DFT results

Q: What does r2SCAN+rVV10 give for antipolar orthorhombic (Pbca) ZrO2 with Y on 12.5% of the cation sites and compensating vacancies on 3.12% of the O sites, with the dopants filling adjacent cation planes in turn, normal to the polar phase's c axis (stress-free, Zr28Y4O62 cell) (remark: not checked against measurements; the polar phase is strongly distorted)?
A: The energy difference from the polar Pca2_1 phase, E − E(Pca2_1) is -2.8 meV per formula unit.

Q: What does transition-state theory on r2SCAN+rVV10 give for the reaction RuO4 → RuO4* (in which the surface's Si-N bond parts) at a full inhibitor layer of pivalic acid (bound by tBuCOOH + NH2* → C5H9O2* + NH3; 3.4 per nm²) on amorphous Si$_3$N$_4$ film surface with NH$_2$ and NH site densities of 4.3 and 4.3 nm⁻², respectively (1.16 nm² cell, gas at 10 Pa) (remark: not checked against measurements; a structure isn't fully relaxed; from a constrained structure, not a true saddle; its edge-sharing tetrahedra may be unusually reactive; its electronic state is in doubt; one patch of a glass that a learned potential made; other bonds change too; the final products' energy is unknown; the slab has a lower form; with estimated vibrations)?
A: The log10 of the net turnover frequency in s⁻¹ at 150 °C, neglecting competing reactions is -42.4, the log10 of the net turnover frequency in s⁻¹ at 250 °C, neglecting competing reactions is -34.1 and the log10 of the net turnover frequency in s⁻¹ at 350 °C, neglecting competing reactions is -28.5.

Task: estimate the r2SCAN on r2SCAN+rVV10 geometries result for a 180° ferroelectric domain wall lying in the (10-10) plane of wurtzite Zn$_{0.750}$Mg$_{0.250}$O (the zigzag inversion boundary IDB*, one random arrangement of 216 sites) (remark: not checked against measurements).
Answer: domain wall energy 158 mJ/m² and mean domain-wall motion barrier (rigid planar wall, one step) 216 mJ/m²

Q: What does r2SCAN+rVV10 give for layered Y-doped Pca2₁ ZrO$_2$, Y on 6.25% of cation sites filling adjacent cation planes ⊥ b in turn, with compensating vacancies on 1.56% of O sites (stress-free, Zr30Y2O63 cell, uniform polarization reversal through the tetragonal structure) (remark: not checked against measurements)?
A: The switching barrier E$_b$ is 25.4 meV per formula unit and the reaction energy of polarization switching, E$_{final}$ − E$_{initial}$, without dopant rearrangement is 5.5 meV per formula unit.

Q: What does HSE06 (partly with r2SCAN force constants) + T-matrix and Boltzmann transport give for a Sb-for-P substitution (SbP) in c-BP (neutral, 1e20 defects/cm³) (remark: the same calculation in r2SCAN missed its lab check)?
A: The ⟨τ$_{ph}$-def⁻¹⟩ at 1.5 THz (mass difference only) is 0.34 ns⁻¹, the ⟨τ$_{ph}$-def⁻¹⟩ at 2 THz (mass difference only) is 1.3 ns⁻¹, the ⟨τ$_{ph}$-def⁻¹⟩ at 3 THz (mass difference only) is 11 ns⁻¹, the ⟨τ$_{ph}$-def⁻¹⟩ at 4 THz (mass difference only) is 100 ns⁻¹, the ⟨τ$_{ph}$-def⁻¹⟩ at 6 THz (mass difference only) is 170 ns⁻¹ and the ⟨τ$_{ph}$-def⁻¹⟩ at 8 THz (mass difference only) is 80 ns⁻¹.

Task: estimate the ωB97M-V//ωB97X-D3(BJ) result for the gas-phase dissociative ionization e⁻ + TiCp(OMe)2 → TiCp(OMe)⁺ + OCH3 + 2 e⁻ (remark: not checked against measurements).
Answer: thermochemical threshold E$_{th}$(0 K) 10.28 eV

Q: What does DFT-PBEsol give for polar orthorhombic (Pca21) ZrO2 with Ca on 6.25% of the cation sites and compensating vacancies on 3.12% of the O sites (stress-free, one quasi-random Zr30Ca2O62 cell, uniform polarization reversal with oxygen crossing the cation planes, through Pbcm) (remark: not checked against measurements; the polar phase is strongly distorted)?
A: The switching barrier E$_b$ is 152.9 meV per formula unit, the reaction energy of polarization switching, E$_{final}$ − E$_{initial}$, without dopant rearrangement is 8.0 meV per formula unit and the switched charge density along c divided by two (P$_s$) is 76.7 μC/cm².

Q: What does PBEsol + Boltzmann transport give for Ti$_3$SiC$_2$ MAX phase (remark: the same calculation in r2SCAN missed its lab check)?
A: The ρ$_a$(373 K), phonon-limited is 19.2 μΩ·cm, the electrical resistivity due to phonon scattering at 373 K, current along c is 26.0 μΩ·cm and the direction-averaged phonon-limited resistivity at 373 K is 21.0 μΩ·cm.